{"compound": "ZnHfN2", "space_group": "I-42d", "system": "(001) biaxial strain, ε = +1.6%", "method": "r2SCAN", "remark": "without LO-TO splitting", "top zone-centre optical mode [cm⁻¹]": 744}
{"compound": "CsMg2Cd2P3", "space_group": "P4mm", "method": "r2SCAN", "remark": "without LO-TO splitting", "top zone-centre optical mode [cm⁻¹]": 355}
{"compound": "InAlP2", "space_group": "R3m", "system": "(11-20) biaxial strain, ε = +1%", "method": "LDA", "energy relative to the unstrained structure [meV/atom]": 2.190, "half-trace of the in-plane stress tensor (compression negative) [GPa]": 1.555}
{"compound": "ScTaAl4", "space_group": "F-43m", "method": "MS1", "heat of formation [eV/atom]": -0.33}
{"compound": "PtPdSe4", "space_group": "C2/m", "system": "-0.75% biaxial strain in the (100) plane", "method": "r2SCAN+D3(BJ)", "maximum first-shell bond length around platinum [Å]": 2.511, "out-of-plane strain normal to (100) [%]": 1.323}
{"compound": "RbAlSe2", "space_group": "R-3m", "method": "SCAN", "computed lowest direct bandgap [eV]": 2.479}
{"compound": "BeHg3S4", "space_group": "I-42m", "method": "WC", "cell volume per atom [Å³/atom]": 22.0}
{"compound": "Si", "space_group": "Pbam", "method": "PET-OMAD-S (machine-learned potential)", "isotropic average of the lattice thermal conductivity tensor at 300 K [W/(m·K)]": 42.31, "average lattice thermal conductivity of the isotopically pure crystal at 300 K [W/(m·K)]": 43.43, "measured": "Si (diamond, Fd-3m): thermal conductivity 1.5 W/(cm K)"}